Task: estimate the r²SCAN result for Y₂HfTiN₂O₄ (No. 5) (remark: doubtful: the cell and its end members may not have kept one structure).
Answer: excess enthalpy over a mechanical mixture of I212121 YTiNO₂ and I212121 YHfNO₂ 7.585 meV/atom